First-principles data

a collision-limit estimate on PBE0-D3(BJ) gives the gas-phase reaction [ZnHCl]2 → 2 ZnHCl (remark: not checked against measurements) a log10 of an upper bound on the high-pressure rate constant in s⁻¹ (200 °C) of 8.0, a log10 of an upper bound on the high-pressure rate constant in s⁻¹ (300 °C) of 9.4 and a log10 of an upper bound on the high-pressure rate constant in s⁻¹ (400 °C) of 10.4.
PBE0-D3(BJ)//ωB97X-D3(BJ) predicts that the gas-phase dissociative ionization e⁻ + SnF(NH2) → Sn(NH2)⁺ + F + 2 e⁻ (remark: not checked against measurements) has a thermochemical threshold energy at 0 K of 11.73 eV.
HSE06 on r²SCAN geometries predicts that an O atom (bonded to 1 In and 2 Ga; 3.49 Å from the defect) at an O vacancy (charge +2; the missing O was bonded to 1 In and 2 Ga; nearest metals In at 2.1 Å, Ga at 2.6 Å, Ga at 2.7 Å, Zn at 3.2 Å and In at 3.3 Å) in amorphous In-Ga-Zn-O (In:Ga:Zn = 2:1:1) (remark: such values missed their lab check; a learned potential made the glass) has a quadrupole coupling C_Q of ¹⁷O of 4.55 MHz.
DD-RSH-CAM predicts that a Ni interstitial in O<sub>2</sub>Zr in Pca2<sub>1</sub>, no. 29 has a distance from the Ni atom to its nearest neighbour, O (charge +4) of 1.83 Å, a distance from the Ni atom to its nearest neighbour, O (charge +3) of 1.81 Å, a distance from the Ni atom to its nearest neighbour, O (charge +2) of 1.93 Å, a distance from the Ni atom to its nearest neighbour, O (charge +1) of 1.94 Å, a distance from the Ni atom to its nearest neighbour, O (charge -1) of 1.98 Å and a distance from the Ni atom to its nearest neighbour, O (charge -2) of 1.96 Å.
CCSD(T)//PBE0-D3(BJ) gives the gas-phase reaction SiH3(StBu) → SiH3(SH) + Me2C=CH2 (remark: not checked against measurements) a reaction enthalpy at 298 K of 73.6 kJ/mol.
LAK on r²SCAN geometries gives an O atom (bonded to 2 In and 2 Zn; 3.79 Å from the defect) at interstitial H (charge -1; as a hydroxyl; nearest metals Zn at 2.4 Å, Zn at 2.5 Å, In at 2.7 Å, Zn at 2.9 Å and Zn at 3.3 Å) in amorphous In-Ga-Zn-O (In:Ga:Zn = 5:1:6) (remark: such values missed their lab check; a learned potential made the glass; it may ionize in a larger cell; metals trap two of the electrons, and in HSE06 such forms are almost never as stable as charge +1) a quadrupole coupling C_Q of ¹⁷O of -1.29 MHz.
PBEsol on rescaled r²SCAN geometries (VASP) predicts that substitutional S on the Si site at the (5,3) triple Shockley stacking fault on the (0001) plane in CSi in P6<sub>3</sub>mc, no. 186 (4H, Zhdanov notation read toward the Si face, charge state 0, relative to the same defect on the bulk cubic site) (remark: not checked against measurements; a lower structure may be missing) has a site energy (0.9 Å from the fault's middle towards the anion face, in cubic stacking) of -0.151 eV and a site energy (1.6 Å from the fault's middle towards the cation face, in hexagonal stacking) of 0.003 eV.
transition-state theory on optB88-vdW//r²SCAN+rVV10 predicts that the reaction [C4H4N]* + Hf(NMe2)4 → NMe2* + [C4H4N]Hf(NMe2)3* (Hf(NMe2)4 = tetrakis(dimethylamido)hafnium) at a full inhibitor layer of pyrrole (bound by pyrrole → C4H4N* + ½ H2; 4.0 per nm²) on clean (111) facet of Cu (in-plane cell area 1.48 nm², pressure of the gas 10 Pa) (remark: not checked against measurements; a product has no bond to the surface, and might desorb; the product can fall back, so it assumes a further step that takes 1 s; with estimated vibrations) has a log10 of the net rate per site in s⁻¹, ignoring competing reactions (150 °C) of -14.9, a log10 of the net rate per site in s⁻¹, ignoring competing reactions (250 °C) of -14.6 and a log10 of the net rate per site in s⁻¹, ignoring competing reactions (350 °C) of -15.2.
PBEsol on r²SCAN geometries gives Al on Mo's site in Mo2N in I41/amd (remark: not checked against measurements; the host's order may not be its lowest; the perfect host can distort, which makes this less sure; may not be converged with the cell's size) a solution energy (against bulk Al and bulk Mo) of -0.45 eV.
RPBE on rescaled PBEsol geometries gives the step along [010] on the (100) surface of Ir in Fm-3m (unreconstructed, one layer high, from the vicinal (501) surface with terraces 9.6 Å wide) (remark: the same calculation in r2SCAN+rVV10 missed its lab check) a step formation energy per period of 400 meV and a step formation energy per length of 102.8 meV/Å.
HSE06 ΔSCF on r²SCAN geometries predicts that an O atom (neighbours Zn at 1.84 Å (which has 3 O), In at 2.09 Å (6 O), In at 2.11 Å (6 O); 3.0 Å from the defect) at an O vacancy (charge 0; the missing O was bonded to 1 In, 1 Ga and 2 Zn; nearest metals Ga at 1.7 Å, In at 1.8 Å, Zn at 2.5 Å, Zn at 2.6 Å and Ga at 3.4 Å) in amorphous InGaZnO<sub>4</sub> cooled from the melt at 270 K/ps (remark: not checked against measurements; a learned potential made the glass) has a core-level O 1s binding-energy shift (relative to its element's mean in the defect-free film) of -0.70 eV.
r²SCAN-D4//ωB97X-D3(BJ) gives gaseous Mo(dmae) (name: (2-dimethylaminoethoxo)molybdenum) (remark: not checked against measurements) a vertical ionization energy of 5.79 eV, an adiabatic ionization energy of 5.40 eV and a vertical electron affinity of 0.13 eV.